Computed values

[r²SCAN] PbLu₃V₄O₁₆ in I4̄2d: largest atomic magnetic moment = 0.18 μB, net magnetization = 0.04 T
[r²SCAN] Fe₃CdAlB₃ in Cmcm (remark: the magnetic order is undecided): largest atomic magnetic moment = 2.01 μB, net magnetization = 0.00 T, absolute DOS spin polarization at EF = 0.0 %, energy gain of the FM state over the most stable alternative spin configuration = -3 meV per magnetic atom
[r²SCAN] Zr₂FeCo in Fm3̄m: largest atomic magnetic moment = 1.50 μB, net magnetization = 0.23 T, absolute DOS spin polarization at EF = 37 %, energy gain of the FM state over the most stable alternative spin configuration = 49 meV per magnetic atom
[r²SCAN] half-Heusler TiNiSb: largest atomic magnetic moment = 0.45 μB, net magnetization = 0.00 T, absolute DOS spin polarization at EF = 0.0 %, energy gain of the FM state over the most stable alternative spin configuration = -9 meV per magnetic atom
[r²SCAN+U] KCoO₂ in P4/nmm: largest atomic magnetic moment = 2.68 μB, net magnetization = 0.00 T
[r²SCAN] GdCu2Sn2 in P4/nmm: largest atomic magnetic moment = 7.15 μB, net magnetization = 0.00 T, absolute DOS spin polarization at EF = 0.0 %, energy gain of the FM state over the most stable alternative spin configuration = -12 meV per magnetic atom
[r²SCAN] LuYIr₂ in Fm3̄m: largest atomic magnetic moment = 0.10 μB, net magnetization = 0.02 T, absolute DOS spin polarization at EF = 26 %, energy gain of the FM state over the most stable alternative spin configuration = 1 meV per magnetic atom
[r²SCAN] Mg2Ni6B in Fm-3m: largest atomic magnetic moment = 0.12 μB, net magnetization = 0.07 T, absolute DOS spin polarization at EF = 77 %, energy gain of the FM state over the most stable alternative spin configuration = 2.3 meV per magnetic atom